Calculated properties

Crystal & Space group & Case & Method & Remark & Result \\
\hline
a-Ga-Zn-O (cation ratio Ga:Zn = 5:1) & - & O atom (neighbours Ga at 1.84 Å (which has 4 O), Ga at 1.89 Å (4 O), Ga at 1.92 Å (4 O); 2.33 Å from the defect) at an O vacancy (charge +2; the missing O was bonded to 3 Ga; nearest metals Ga at 1.9 Å, Ga at 2.2 Å, Ga at 2.3 Å, Ga at 3.0 Å and Ga at 3.5 Å), 1 eV broadening, energies calibrated against the measured ZnO peak & r2SCAN with a full core hole & not checked against measurements; a learned potential made the glass & O K-edge XAS peak cross-section (1st of 2 peaks) 1.30 Mb; O K-edge XANES peak height (absolute cross section, 2nd of 2 peaks) 0.93 Mb \\
InAs (F-43m) with Sn on 3.12% of the As sites (5.6×10²⁰ cm⁻³) & - & periodic array of neutral dopants, at the undoped r2SCAN+rVV10 lattice & r2SCAN & the same calculation in HSE06 missed its lab check & change in conductivity effective mass on including SOC (pristine host, rigid-band model, same hole density) 24 % \\
diamond-cubic germanium & - & Mn$_{i}$, lattice fixed at experiment, charge +2, spin S = 5/2, close to Td symmetry & r2SCAN on HSE06 geometries & - & summed spin population Σρ(Ge) 0.82 electrons; summed spin population Σρ(Mn) 4.18 electrons \\
inward diffusion of N at the Ti(0001) surface & - & 1.9 N atoms/nm², from its most stable site up to 2.15 Å deep to that 2.15 to 4.3 Å deep & RPBE on rescaled rev-vdW-DF2 geometries & the same calculation in rev-vdW-DF2 missed its lab check; magnetic, but relaxed without spin & overall ΔE‡ (no ZPE correction) 1.75 eV \\
bare (10$\bar{1}$0) surface of GaN & - & ordered monolayer of the phosphonic acid C11H26NO3P (R-PO(OH)2 → RPO3H* + H*, R = 11-aminoundecyl, H* on a surface anion), areal density 2.43 nm⁻², 2-molecule supercell & optB88-vdW on rev-vdW-DF2 geometries & this kind of calculation missed its lab check; such changes were mostly too negative; protons moved, so the layer isn't quite the equation's product & work function change upon coating (vacuum level shift, no band bending) 0.53 eV \\
elementary step CH$_{3}$CH$_{2}$I* → CH$_{3}$CHI* + H* on O-covered Mo(110) with 10.7 preadsorbed O atoms per nm² & - & surface cell area 1.12 nm² & rev-vdW-DF2 & this method missed its lab check on clean surfaces' barriers; the layer rearranges into a higher form than its reference, and a lower one may exist; an adsorbed state may be short-lived; the layer rearranges into a lower form than its reference; the layer has a lower arrangement that the search missed; further bonds break past the saddle & reverse reaction barrier with respect to separately adsorbed products 0.84 eV \\
a-In-Zn-O (cation ratio In:Zn = 1:2) & - & Zn atom (bonded to 4 O; 3.08 Å from the defect) at an O vacancy holding two H (charge 0; as two H on metals; the missing O was bonded to 1 In and 3 Zn; nearest metals Zn at 1.8 Å, In at 1.8 Å, Zn at 2.2 Å, Zn at 2.7 Å and In at 3.2 Å) & HSE06 on r2SCAN geometries & such values missed their lab check; a learned potential made the glass & ⁶⁷Zn quadrupolar coupling constant C_Q 11.6 MHz \\
amorphous mixed oxide of indium, gallium and zinc in the atomic proportions 2:1:2 & - & Zn atom (bonded to 4 O at 1.91 to 2.02 Å) (the highest in coupling of 3 such), pristine, quenched model 6 & r2SCAN with semicore states & such values missed their lab check; a learned potential made the glass & ⁶⁷Zn quadrupolar coupling constant C_Q 17.3 MHz \\
tetragonal perovskite barium metatitanate & - & Mn$_{Ba}$ & DD-RSH-CAM & the perfect host is probably unstable at 0 K & nearest-neighbor Mn-O distance (charge state -1) 2.13 Å; off-center displacement of Mn (charge state -1) 0.91 Å \\
Mo$_{3}$Al & Pm$\bar{3}$n, cubic & Re$_{Al}$, Δμ$_{i}$ ≤ 0 and vacancy E$_{f}$ ≥ 0 as the only bounds on the rich limits, no limits from other compounds & optB86b-vdW on r2SCAN geometries & not checked against measurements & dissolution energy of Re from bulk Re (Mo-rich) 0.62 eV; dissolution energy of Re from bulk Re (Al-rich) 1.53 eV \\
monoclinic gallium sesquioxide & - & vanadium atom occupying a gallium lattice site, defect of charge +2 on the octahedral gallium site, ignoring scattering by free electrons and holes, mean over crystal directions & HSE06 (partly with r2SCAN force constants) + T-matrix and Boltzmann transport & the same calculation in r2SCAN missed its lab check on dopants that give free carriers; the defect's scattering is probably a little low; the change in the bonds probably reaches beyond the atoms calculated & critical defect concentration for a 10% drop in κ$_{L}$ at room temperature 3.7e+19 per cm³; critical defect concentration for a 50% drop in κ$_{L}$ at room temperature 6.5e+20 per cm³ \\
La/Al co-doped BaTiO$_{3}$ perovskite (1 La replacing Ba and 1 Al replacing Ti per 8 f.u.) & - & single SQS, relaxed to zero stress & PBEsol & not checked against measurements & energy with respect to 0.875 BaTiO$_{3}$ + 0.125 LaAlO$_{3}$ in their perovskite phases 75.0 meV per formula unit \\
ZnO (space group P63mc) doped with 1.2×10²¹ cm⁻³ Bi (2.78% of the Zn sublattice) & - & periodic neutral impurities, r2SCAN lattice of the undoped host, spin-orbit coupling neglected & HSE06 on r2SCAN geometries & not checked against measurements & calculated E$_{C}$ − E$_{V}$ of the undoped host 2.514 eV \\
hydroxylated α-Al2O3(0001), with 15.3 bridging OH per nm² & - & band of the Al-O stretch of O bonded to two Al and Ru (mixed with the bend of CH bonded to two C and Ru; one mode per cell) at the reacting site after the step O-H* + Ru(EtCp)2 → O-Ru(EtCp)* + EtCpH, 1.4 nm² cell & PBEsol & not checked against measurements; the product may have lower forms & infrared band strength per cell for out-of-plane polarisation 54 km/mol \\
tantalum(III) nitride (TaN) & Fm$\bar{3}$m, cubic & cleavage fracture on (111) planes, cleaved between atomic layers 1.27 Å apart, one surface Ta-terminated and the other N-terminated & r2SCAN & not checked against measurements; in r2SCAN the structure is unstable, or nearly so, even before it's strained; may depend on the slab's thickness; the slab may have begun to change phase, so it may depend on the thickness; the clean faces are a reconstruction, which may need heat to form; the slab has begun to turn into another phase & ideal work of separation to form two surfaces relaxed with (1×1) periodicity 2.67 J/m² \\
gaseous Mg(OH)(hfac)⁻ & - & doublet, anion of: (hexafluoroacetylacetonato)(hydroxo)magnesium & ωB97X-D3(BJ) & - & zero point energy (ZPE) 2.116 eV \\
monoclinic (P21/c) HfO2 with Al on 6.25% of the cation sites and Mo on 3.12% of the cation sites & - & stress-free, one quasi-random Hf29Al2MoO64 cell & HSE06 & - & tr(ε^S)/3 (static, relative) 17.9; smallest principal value of ε$_{r}$^S (static) 14.9; intermediate principal value of the clamped static dielectric tensor 18.3; largest principal static ε$_{r}$ at constant strain 20.5 \\
bare monoclinic HfO2(-111) & - & surface Hf atom (bonded to 5 O, and to O of the adsorbate; 1.0 Å below the adsorbate-free surface's top heavy atom) beside intact adsorbed acetone, coverage 0.76 per nm² & r2SCAN+rVV10 & a bond of the surface opens & shortest Hf-O bond distance 2.05 Å; longest Hf–O bond length 2.24 Å; interatomic distance of the Hf-O bond (substrate to adsorbate) 1.97 Å \\
amorphous mixed oxide of indium, gallium and zinc in the atomic proportions 2:3:1 & - & In atom (with a share of the trapped electrons; neighbours O at 2.11, 2.21, 2.23, 2.37 and 2.38 Å; nearest metal In at 2.80 Å; 4.42 Å from the defect) at an O vacancy holding one H (charge -1; as H on metal; the missing O was bonded to 3 In and 1 Ga; nearest metals Ga at 2.0 Å, In at 2.3 Å, In at 2.3 Å, In at 2.4 Å and Ga at 2.8 Å) & LAK ΔSCF on r2SCAN geometries & not checked against measurements; a learned potential made the glass; it may ionize in a larger cell; metals trap two of the electrons, and in HSE06 such forms are almost never as stable as charge +1; includes a lasting rearrangement of the glass; without the cell's charged background, about 0.2 eV higher per unit of positive charge & In 3d chemical shift in binding energy, referenced to the average of all In sites in the defect-free film -0.74 eV \\
gas-phase addition RuO4 + SiCl(CH3)3 → RuO3(Si(CH3)3(O))Cl & - & - & ωB97X-D3(BJ) & a species has a lower, rearranged form; a ground state's spin is unsure & Hirshfeld charge on Ru in the product 1.01 e; Hirshfeld charge on Si in the product 0.42 e \\
ligand redistribution In(CH$_{3}$)$_{3}$(g) + SiF$_{4}$(g) → In(CH$_{3}$)$_{2}$F(g) + SiF$_{3}$CH$_{3}$(g) & - & - & CCSD(T)//ωB97X-D3(BJ) & not checked against measurements; its basis overbinds saddles with such heavy atoms, so the barrier is probably too low & H(TS) − H(separated reactants) at 298 K on the singlet (S = 0) surface 64.4 kJ/mol \\
bare Cu(100) & - & reaction N2H4 → NHNH2* + H* (dissociative adsorption), 1.01 nm² cell & RPBE//r2SCAN+rVV10 & not checked against measurements & adsorption energy before reaction (negative if bound) -0.20 eV; product energy referenced to the separated reactants 0.06 eV \\
amorphous Ta2O5 with 4.7 OH per nm² & - & surface O atom (bonded to 2 Ta; 1.9 Å below the adsorbate-free surface's top heavy atom) beside the adsorbed product of the step O-H* + O-AlMe(OiPr)* → (O)2Al(OiPr)* + CH4 (earlier: AlMe2(OiPr) monomer binds at O-H and loses Me as CH4), coverage 0.79 per nm² & r2SCAN ΔSCF on r2SCAN+rVV10 geometries & its lab check passed, but had no case like this; one small patch, and a learned potential made the glass; the surface is metastable, as it has a lower form; the product may have lower forms & O 1s binding energy (referenced to the vacuum level of the adsorbate-free surface, calibrated to one measured line) 534.69 eV; XPS chemical shift of O 1s from the substrate component -0.54 eV; initial-state contribution to the O 1s core-level shift relative to the substrate peak -0.52 eV; final-state (screening) contribution to the O 1s binding energy shift from the substrate line -0.02 eV \\
In cluster with 3 atoms on Ag(111) & - & lowest-energy structure found, unreacted with the surface & PBEsol & the same calculation in r2SCAN+rVV10 missed its lab check & binding energy per atom relative to isolated adatoms (positive = bound) 0.18 eV; detachment energy of one atom to an isolated adatom 0.33 eV; mean adsorption energy per atom relative to free atoms (positive = exothermic) 2.69 eV \\